Relaxed structures from a DFT study of the reaction TaBr5* → TaBr4* + Br* on Al-terminated Al3Ta(110) precovered with 17.2 H per nm²

They can include metastable forms and reference structures, such as a clean host or a free molecule. Learned potentials proposed many of the starting structures, and made any amorphous part.

A slab (Al66H24Ta18), relaxed in rev-vdW-DF2 with the first 48 atoms held:
108
Lattice="10.8783 0 0 -2.7196 12.8247 0 0 0 27.5" pbc="T T F"
Al 1.36 2.138 6
Al 4.079 2.138 6
Al 6.799 2.138 6
Al 9.518 2.138 6
Al -1.36 6.412 6
Al 1.36 6.412 6
Al 4.079 6.412 6
Al 6.799 6.412 6
Al -1.36 10.687 6
Al 1.36 10.687 6
Al 4.079 10.687 6
Al 6.799 10.687 6
Al 0 0 7.36
Ta 2.72 0 7.36
Al 5.439 0 7.36
Ta 8.159 0 7.36
Ta 0 4.275 7.36
Al 2.72 4.275 7.36
Ta 5.439 4.275 7.36
Al 8.159 4.275 7.36
Al 0 8.55 7.36
Ta 2.72 8.55 7.36
Al 5.439 8.55 7.36
Ta 8.159 8.55 7.36
Al 1.36 2.138 8.72
Al 4.079 2.138 8.72
Al 6.799 2.138 8.72
Al 9.518 2.138 8.72
Al -1.36 6.412 8.72
Al 1.36 6.412 8.72
Al 4.079 6.412 8.72
Al 6.799 6.412 8.72
Al -1.36 10.687 8.72
Al 1.36 10.687 8.72
Al 4.079 10.687 8.72
Al 6.799 10.687 8.72
Ta 0 0 10.079
Al 2.72 0 10.079
Ta 5.439 0 10.079
Al 8.159 0 10.079
Al 0 4.275 10.079
Ta 2.72 4.275 10.079
Al 5.439 4.275 10.079
Ta 8.159 4.275 10.079
Ta 0 8.55 10.079
Al 2.72 8.55 10.079
Ta 5.439 8.55 10.079
Al 8.159 8.55 10.079
Al 4.063 2.146 11.438
Al 6.814 2.145 11.431
Al 4.095 6.416 11.413
Al 6.813 6.418 11.392
Al 4.096 10.702 11.424
Al 6.818 10.691 11.435
Al 1.365 2.122 11.485
Al 9.52 2.146 11.469
Al -1.339 6.402 11.451
Al 1.38 6.415 11.482
Al -1.329 10.651 11.455
Al 1.375 10.672 11.471
Al 5.472 0.009 12.759
Ta 5.468 4.241 12.816
Al 2.743 4.387 12.835
Al -0.007 8.406 12.829
Al 5.518 8.465 12.79
Ta 2.765 8.568 12.848
Ta 8.172 8.556 12.788
Al -2.709 12.774 12.817
Ta 5.449 12.823 12.817
Ta 0.055 4.285 12.858
Al 8.193 4.387 12.939
Ta 0.026 12.784 12.858
H 4.642 2.768 13.491
H 4.165 0.883 13.615
H 4.161 9.138 13.962
Al 4.217 6.388 14.148
Al 6.839 6.471 14.102
Al 6.952 2.113 14.165
Al 9.649 2.088 14.186
Al 1.555 2.222 14.212
Al -1.404 10.543 14.173
Al 1.387 10.481 14.231
Al 6.788 10.671 14.16
H 0.129 5.391 14.333
Al 9.436 6.477 14.33
Al 4.136 10.978 14.285
H 2.273 0.643 14.491
H -0.142 3.611 14.534
Al 1.589 6.647 14.465
H 0.463 12.018 14.463
H 5.715 4.546 14.601
H 2.288 8.592 14.617
H 8.428 8.84 14.575
H 5.366 12.811 14.646
H 0.191 1.585 15.193
H -0.047 10.041 15.235
H 8.126 11.127 15.243
H 8.366 2.583 15.265
H 2.919 2.708 15.298
Al 4.593 3.283 15.305
H 3.116 5.929 15.331
H 5.599 6.789 15.279
H 5.439 10.294 15.307
H 2.711 11.124 15.321
H 5.801 1.933 15.461
H 9.397 6.4 15.926
H 0.968 6.905 15.908
H 4.683 3.91 16.763
